DFT results

According to r²SCAN+rVV10, a Hf atom (in Cl3Hf; bonded to 3 Cl, and to 2 O of the surface) of the adsorbed product of the step O-H* + HfCl4 → O-HfCl3* + HCl on Si(100)-(2×1), with one OH and one H on each dimer, and every OH on the same side of the row (coverage 0.85 per nm²) (remark: the product may have lower forms) has a Hf-Cl bond length (min) of 2.33 Å, a maximum bond distance r_max(Hf–Cl) of 2.36 Å, a distance from Hf to the nearest surface O atom of 1.92 Å, a longest adsorbate–surface Hf–O bond of 2.44 Å and a vertical position with respect to the top non-H surface atom prior to adsorption of 1.5 Å. According to r²SCAN+rVV10, a Hf atom (bonded to 4 Cl, and to 3 Co of the surface) of intact adsorbed HfCl4 on clean Co(0001) (coverage 1.19 per nm²) has a Hf-Cl bond length (min) of 2.44 Å, a maximum bond distance r_max(Hf–Cl) of 2.56 Å, a distance from Hf to the nearest surface Co atom of 2.31 Å, a longest adsorbate–surface Hf–Co bond of 3.14 Å and a vertical position with respect to the top non-H surface atom prior to adsorption of 2.1 Å. According to r²SCAN+rVV10, a Hf atom (bonded to 4 Cl, and to O of the surface) of intact adsorbed HfCl4 on Ru(0001)-p(2×2)-O (θ = 1/4, hcp sites) (coverage 0.99 per nm²) has a Hf-Cl bond length (min) of 2.33 Å, a maximum bond distance r_max(Hf–Cl) of 2.52 Å, an adsorbate–surface Hf–O bond length of 2.01 Å and a vertical position with respect to the top non-H surface atom prior to adsorption of 1.5 Å. According to r²SCAN+rVV10, a Hf atom (in Cl3Hf; bonded to 3 Cl, and to 2 N of the surface) of the adsorbed product of the step N-H* + HfCl4 → N-HfCl3* + HCl on NH2/H-terminated GaN(10-10) (one NH2 on each top-layer Ga, one H on each top-layer N) (coverage 1.01 per nm²) (remark: the product may have lower forms) has a Hf-Cl bond length (min) of 2.35 Å, a maximum bond distance r_max(Hf–Cl) of 2.45 Å, a distance from Hf to the nearest surface N atom of 1.94 Å, a longest adsorbate–surface Hf–N bond of 2.29 Å and a vertical position with respect to the top non-H surface atom prior to adsorption of 1.3 Å. At the r²SCAN+rVV10 level, a Hf atom (bonded to 4 Cl, and to 3 O of the surface) of intact adsorbed HfCl4 on surface-hydroxylated (0001) α-Al2O3 (areal density of bridging OH = 15.3 nm⁻²) (coverage 0.73 per nm²) shows a Hf-Cl bond length (min) of 2.43 Å, a maximum bond distance r_max(Hf–Cl) of 2.54 Å, a distance from Hf to the nearest surface O atom of 2.20 Å, a longest adsorbate–surface Hf–O bond of 2.33 Å and a vertical position with respect to the top non-H surface atom prior to adsorption of 1.7 Å. According to r²SCAN+rVV10, a Hf atom (bonded to 4 Cl, and to 2 O of the surface) of intact adsorbed HfCl4 on amorphous SiO2 with a surface OH density of 4.1 nm⁻² (coverage 0.69 per nm²) (remark: one small patch, and a learned potential made the glass; the surface is metastable, as it has a lower form) has a Hf-Cl bond length (min) of 2.31 Å, a maximum bond distance r_max(Hf–Cl) of 2.44 Å, a distance from Hf to the nearest surface O atom of 2.32 Å, a longest adsorbate–surface Hf–O bond of 2.34 Å and a vertical position with respect to the top non-H surface atom prior to adsorption of 0.7 Å. At the r²SCAN+rVV10 level, a Hf atom (bonded to 4 Cl, and to 2 O of the surface) of intact adsorbed HfCl4 on O-covered Mo(110) (0.50 ML, threefold sites, 2×1) (coverage 0.89 per nm²) (remark: at best metastable, as a reacted form is lower) shows a Hf-Cl bond length (min) of 2.33 Å, a maximum bond distance r_max(Hf–Cl) of 2.57 Å, a distance from Hf to the nearest surface O atom of 2.16 Å, a longest adsorbate–surface Hf–O bond of 2.19 Å and a vertical position with respect to the top non-H surface atom prior to adsorption of 1.8 Å. At the r²SCAN+rVV10 level, a Hf atom (bonded to 4 Cl, and to O of the surface) of intact adsorbed HfCl4 on OH/NH-terminated β-Si3N4(0001) with 6.0 OH nm⁻² and 6.0 NH nm⁻² (coverage 0.67 per nm²) (remark: the surface is metastable, as it has a lower form; a bond of the surface opens) shows a Hf-Cl bond length (min) of 2.33 Å, a maximum bond distance r_max(Hf–Cl) of 2.50 Å, an adsorbate–surface Hf–O bond length of 1.96 Å and a vertical position with respect to the top non-H surface atom prior to adsorption of 1.9 Å. According to r²SCAN+rVV10, a Hf atom (in Cl2Hf; bonded to 2 Cl, and to 2 O of the surface) of the adsorbed product of the step O-H* + O-HfCl3* → (O)2HfCl2* + HCl (earlier: HfCl4 binds at O-H and loses Cl as HCl) on amorphous InGaZnO4 with 6.9 OH per nm² (coverage 0.86 per nm²) (remark: one small patch, and a learned potential made the glass; the surface is metastable, as it has a lower form; the product may have lower forms) has a Hf-Cl bond length (min) of 2.35 Å, a maximum bond distance r_max(Hf–Cl) of 2.37 Å, a distance from Hf to the nearest surface O atom of 1.86 Å, a longest adsorbate–surface Hf–O bond of 1.93 Å and a vertical position with respect to the top non-H surface atom prior to adsorption of 1.1 Å. According to r²SCAN+rVV10, a Hf atom (in Cl3Hf; bonded to 3 Cl, and to 3 O of the surface) of the adsorbed product of the step O-H* + HfCl4 → O-HfCl3* + HCl on monoclinic ZrO2(001) hydroxylated to 7.5 bridged OH groups/nm² (coverage 0.93 per nm²) (remark: the product may have lower forms) has a Hf-Cl bond length (min) of 2.39 Å, a maximum bond distance r_max(Hf–Cl) of 2.43 Å, a distance from Hf to the nearest surface O atom of 2.09 Å, a longest adsorbate–surface Hf–O bond of 2.14 Å and a vertical position with respect to the top non-H surface atom prior to adsorption of 1.1 Å.